| Formula | Symmetry | Case | Functional | Remark | Result |
|---|---|---|---|---|---|
| LuAlO3 | No. 160 | - | SevenNet-0 (machine-learned potential) | - | average volume per atom 11.4 Å^3/atom |
| ZrSiGeC | No. 160 | - | WC | - | N(E_F) 0.296 states/eV per atom; average v_F 5.217 10⁵ m/s |
| VO2 | No. 152 | - | PBE | doubtful: differences from other cells or methods may come from unequal k-meshes, smearings or other settings | maximum site-projected spin moment 0.758 μ_B |
| GeSe | - | 2D sheet, -3% biaxial strain in its plane | HSE06 | - | computed smallest valence-to-conduction band gap at the same k-point 1.315 eV |
| BiTaO4 | No. 65 | started as Cmmm | PBE | doubtful: it includes the strain energy of another functional's geometry | enthalpy of formation -2.10 eV atom⁻¹ |
| TiTaO4 | P-4m2 | at 4.5 GPa | PBEsol | - | computed E_gap 0.00 eV |
| Fe5Co3 | No. 229 | - | r²SCAN+rVV10 | - | density of electronic states g(E) within roughly 0.2 eV on either side of the Fermi level 0.234 states/eV per atom; spin polarization P close to the Fermi level 11.75 %; maximum site-projected spin moment 2.853 μ_B |
| Pb2AlTaO6 | No. 123 | - | PBE | - | hole eff. mass (directional harmonic avg.) 0.470 m₀ |
| ZnSnS2 | No. 99 | - | rev-vdW-DF2 | doubtful | cell length c 3.891 Å |
| La2Y2N3F3 | No. 6 | - | r2SCAN | - | enthalpy of formation -2.82 eV atom⁻¹ |
| TaReS3Se | P3m1 | - | PBE+D3(BJ) | - | density of electronic states g(E) within roughly 0.4 eV on either side of the Fermi level 0.631 states/eV per atom; spin polarization P close to the Fermi level 4.80 %; maximum site-projected spin moment 0.358 μ_B |
| Ru2CoPdSi8 | No. 160 | - | MACE-MPA-0 (machine-learned potential) | - | average volume per atom 14.9 Å^3/atom |
| InB3Al2N6 | Cm | - | PET-MAD-S 1.6 (machine-learned potential) | without LO-TO splitting | highest-frequency Γ mode without LO–TO splitting 1308 cm^-1 |
| AuNiSeTe | No. 160 | at 12 GPa | PBEsol | doubtful: the average over energy may be far from the value at the Fermi level itself, and can even change the other way | density of electronic states g(E) within roughly 0.2 eV on either side of the Fermi level 0.538 states/eV per atom |
| GeBiSbS4 | - | 2D sheet, +1% biaxial strain in its plane | HSE06@PBE | - | computed smallest valence-to-conduction band gap at the same k-point 1.352 eV |
| CSi3O8 | No. 12 | - | PBE | - | average distance from the C site to its 6 nearest neighbors 1.724 Å |